Calculations on the initial uptake of SiH4 with no inhibitor on Si(100)-(2×1), with one Cl on each dimer atom versus amorphous SiO2 with 4.1 OH per nm² (precursor at 10 Pa) with transition-state theory on ωB97M-V//r2SCAN+rVV10 (no better than guessing on published processes) (remark: r2SCAN+rVV10 missed its lab check on sticking probabilities; first steps on ideal surfaces, not a film's selectivity; one patch of a glass that a learned potential made; the limits are for a further step that takes 1 s or no time; the slab has a lower form; this approach missed its lab check on selectivity) yield a lower-limit uptake-rate ratio of chlorine-passivated silicon to SiO2 at 400 °C (log10 scale) of -7.5, a lower-limit uptake-rate ratio of chlorine-passivated silicon to SiO2 at 500 °C (log10 scale) of -7.6, a lower-limit uptake-rate ratio of chlorine-passivated silicon to SiO2 at 600 °C (log10 scale) of -8.2, a log₁₀ of the Cl-terminated Si to SiO2 uptake-rate ratio at 400 °C (upper limit) of -0.7, a log₁₀ of the Cl-terminated Si to SiO2 uptake-rate ratio at 500 °C (upper limit) of -0.5 and a log₁₀ of the Cl-terminated Si to SiO2 uptake-rate ratio at 600 °C (upper limit) of -0.3.